DFT results

MgSnO2 (space group R3m), on the lattice of MgZnO2 by DFT-PBEsol → average DOS within approximately ±0.2 eV of the Fermi level 0.186 states/eV per atom, mean carrier speed at the Fermi energy 4.769 10⁵ m/s
B2PSb (space group R3m), +2% biaxial strain in the (0001) plane by DFT-PBEsol → stiffness matrix element C33 299.9 GPa, stiffness matrix element C44 97.22 GPa, strain-induced change in total energy 11.21 meV atom⁻¹, direction-averaged in-plane stress σip (positive for tension) 5.958 GPa, Poisson's ratio νH in the Hill approximation 0.146, aggregate compressional wave velocity VP 7.219 km/s
hexagonal HfB2 by DFT (r2SCAN) → average DOS within approximately ±0.4 eV of the Fermi level 0.085 states/eV per atom
GeC (space group R-3m), -1.2% biaxial strain in the (0001) plane by DFT-PBEsol → transverse elastic wave velocity in the polycrystal 4.831 km/s, Debye characteristic temperature from elastic data 693.5 K
Au2AgIn (space group P3m1) by DFT-PBEsol → electrical resistivity at 300 K 9.2 μΩ-cm
CuAu-ordered AlGaAs2 (space group P-4m2) by DFT-PBEsol → polycrystalline shear modulus in the Voigt-Reuss-Hill approximation 40.91 GPa, E_Hill 102.9 GPa, maximum phonon frequency at Γ (simulation cell) 367.6 1/cm, mixing energy relative to GaAs and AlAs in the F-43m structure 4.447 meV atom⁻¹, Poisson's ratio νH in the Hill approximation 0.258, aggregate compressional wave velocity VP 5.285 km/s
Ba2HfO4 (space group I4/mmm) by DFT (LDA) → volume 16.1 Å³/atom
α-Ti (space group P6_3/mmc), at 9 GPa by DFT-PBEsol → volumetric strain -6.479 %